DFT results

The (210) facet of InY₃N in Pm3̄m was studied in r²SCAN, where its specific surface energy equals 1.5 J m⁻².
Ba₂PbSi₂O₁₀S in Pnma was studied in r²SCAN, where its theoretical smallest direct gap equals 4.75 eV.
Within r²SCAN, johachidolite (AlCaB₃O₇) is found to have a bulk modulus of 198 GPa.
MgGaCrO4 in Imma was studied in r²SCAN, where its total magnetic moment per atom equals 0.0 μB/atom.
BPO₄NH₃ in P3 was studied in r2SCAN+D4, where its density equals 2.20 g/cm3 and its energy relative to competing phases equals -8 meV per atom.
Within derived from HSE06, and from a hydrogen-like model (on r2SCAN+rVV10's band mass), and from the study of a defect (r2SCAN+rVV10, against HSE06's band edges), O on the N site (O_N) in Sn₅In₂Zn₅N₁₂ in Pc is found to have an ionized donor formation energy with the Fermi level at the conduction band minimum of 0.18 eV.
Hf₂B₂O₇ in P1̄ was studied in HSE06, where its theoretical band-gap energy equals 5.9 eV.
Within r²SCAN, the (001) surface of Ca2NiAu in P-1 (no spin) is found to have a specific surface energy of 0.5 J m⁻².
Within r2SCAN+rVV10, Rb2Sn2O3 in R-3m is found to have a shear elastic modulus of 24 GPa and a Young's modulus (Y) of 59 GPa.
Within r2SCAN+rVV10, the (210) facet of ordered Mg₀.₇₅Zn₀.₂₅O in Pm3̄m is found to have a specific surface energy of 1.9 J m⁻².
Within r²SCAN, PtGe₂O₆ in Pbcn is found to have a density of 8.31 g/cm3, an energy relative to competing phases of 45 meV per atom and a cohesive energy per atom of 4.76 eV per atom.
Cr₂Mg₃F₁₂ in P4̄2₁m was studied in r²SCAN, where its total magnetic moment per atom equals 0.0 μB/atom.
Within r²SCAN, Bi₂Sn₁₂CdIr₁₁Ni₂ in P3̄m1 is found to have a theoretical band-gap energy of 0.0 eV.
Within r²SCAN, Sc₈BaC₄ in P2₁/m is found to have a heat of formation of -0.5 eV per atom.
Within r²SCAN, Hf8N in P2/m is found to have a heat of formation of -0.5 eV per atom.
Within r2SCAN+rVV10, the (01-12) surface of RbPb12MoS14 in R-3 is found to have a specific surface energy of 0.4 J m⁻².